Relaxed structures from a DFT study of F on O's site next to Hf on Zr's site in ZrO2 (P21/c); on the O site with 3 Zr at a mean 2.09 Å

They can include metastable forms, forms that only their symmetry keeps from distorting, and reference structures, such as a clean host or a free molecule. Many lattices were held, and may come from another functional. Learned potentials proposed many of the starting structures, and made any amorphous part.

A supercell with the defect (1 F, 1 Hf, 95 O and 47 Zr atoms, net moment 1 μB), relaxed in HSE06:
144
Lattice="-4.2917 -10.4497 -5.2508 4.2917 -10.4497 5.2508 -11.1685 5.2249 5.2802" pbc="T T T"
Zr -3.389 -10.221 -3.736
O -4.956 -9.119 -2.745
O -4.501 -11.81 -2.482
O -4.498 -6.578 -2.501
O -2.622 -14.784 -1.825
O -7.774 -9.563 -1.831
O -2.623 -9.55 -1.836
O -2.633 -4.277 -1.829
Zr -6.06 -10.668 -1.516
Zr -6.088 -5.485 -1.527
Zr -3.808 -13.289 -1.074
Zr -8.982 -8.07 -1.086
Zr -3.815 -8.061 -1.094
O -2.092 -17.403 -0.799
O -7.25 -12.16 -0.79
O -2.106 -12.162 -0.78
O -7.266 -6.963 -0.781
O -12.438 -6.909 -0.758
O -2.114 -6.929 -0.781
O -0.19 -19.608 -0.113
O -5.376 -14.413 -0.109
O -0.231 -14.397 -0.116
O -10.548 -9.177 -0.102
O -5.381 -9.185 -0.114
O -0.227 -9.172 -0.121
O -10.534 -3.955 -0.102
O -5.405 -3.977 -0.123
O -0.281 -3.939 -0.107
O -4.923 -11.72 0.141
O -10.086 -6.501 0.145
O -4.933 -6.501 0.129
O -3.047 -13.962 0.809
O -8.204 -8.744 0.803
O -3.049 -8.734 0.801
O -13.335 -3.512 0.822
O -8.207 -3.51 0.812
O -3.061 -3.495 0.762
Zr -1.327 -18.078 1.093
Zr -6.493 -12.838 1.116
Zr -1.338 -12.839 1.102
Zr -11.666 -7.613 1.117
Zr -6.495 -7.622 1.115
Zr -1.333 -7.62 1.106
Zr -11.64 -2.385 1.132
Zr -6.512 -2.385 1.13
Zr -1.322 -2.443 1.181
Zr -4.254 -15.462 1.539
Zr 0.912 -15.444 1.525
Zr -9.402 -10.225 1.55
Zr -4.243 -10.23 1.539
Zr 0.919 -10.229 1.537
Zr -9.406 -5.008 1.544
Zr -4.238 -5.012 1.539
Zr 0.922 -5.01 1.524
Zr -4.243 0.21 1.534
O -2.54 -16.585 1.835
O -2.529 -11.344 1.841
O -7.693 -6.128 1.847
O -2.529 -6.119 1.842
O -2.528 -0.916 1.817
O -7.689 -11.347 1.857
O -12.859 -6.127 1.869
O -7.698 -0.893 1.853
O -5.805 -14.322 2.518
O -0.682 -14.346 2.523
O -10.971 -9.103 2.528
O -5.809 -9.103 2.518
O -0.664 -9.121 2.505
O -10.966 -3.883 2.53
O -5.804 -3.882 2.508
O -0.659 -3.887 2.524
O -5.814 1.341 2.518
O -5.352 -6.566 2.747
O -5.349 -17.023 2.77
O -10.507 -11.782 2.774
O -5.354 -11.786 2.771
O -0.202 -11.835 2.767
O -10.521 -6.562 2.774
O -0.202 -6.578 2.755
O -10.523 -1.343 2.78
O -5.366 -1.337 2.762
O -8.623 -14.757 3.427
O -3.489 -14.793 3.434
O -3.48 -9.56 3.433
O 1.659 -9.59 3.427
O -8.631 -9.543 3.435
O -8.632 -4.323 3.434
O -3.468 -4.323 3.416
O -8.654 0.906 3.44
Zr -6.932 -15.896 3.743
Zr -6.92 -10.666 3.748
Zr -1.772 -10.673 3.736
Zr -1.766 -5.466 3.746
Zr -6.923 -5.446 3.738
Zr -6.944 -0.208 3.745
Zr -12.072 -10.67 3.758
Zr -12.08 -5.444 3.755
Zr -12.09 -0.211 3.759
Hf 0.346 -13.351 4.151
Zr -9.812 -13.271 4.178
Zr -4.68 -13.286 4.167
Zr -9.827 -8.053 4.177
Zr -4.679 -8.056 4.165
Zr 0.493 -8.085 4.153
Zr -9.831 -2.835 4.175
Zr -4.671 -2.829 4.16
Zr -9.888 2.424 4.163
O -2.959 -12.175 4.472
O -8.115 -12.146 4.497
F 2.061 -12.143 4.469
O -8.125 -6.93 4.485
O -2.962 -6.949 4.463
O -8.125 -1.711 4.482
O -1.085 -9.202 5.142
O -6.239 -3.951 5.136
O -6.241 -9.176 5.15
O -0.626 -11.755 5.379
O -10.936 -11.703 5.404
O -5.783 -11.717 5.4
O -10.943 -6.488 5.409
O -5.781 -6.492 5.352
O -0.633 -6.505 5.385
O -10.943 -1.258 5.404
O -5.788 -1.264 5.39
O -11.026 3.948 5.414
O 1.248 -8.744 6.048
O -3.895 -3.495 6.037
O -9.06 -8.738 6.064
O -3.909 -8.728 6.057
O -9.055 -3.514 6.069
O -9.092 1.722 6.066
Zr -7.339 -7.612 6.38
Zr -2.198 -7.617 6.367
Zr -7.345 -2.384 6.368
Zr -5.114 -10.212 6.804
Zr -5.097 -5.004 6.776
O -8.564 -11.344 7.127
O -8.534 -6.126 7.114
O -3.351 -6.09 7.077
O -8.544 -0.891 7.107
O -6.697 -9.122 7.781
O -6.66 -3.856 7.773
O -6.054 -6.545 7.935
Zr -7.682 -5.422 8.923
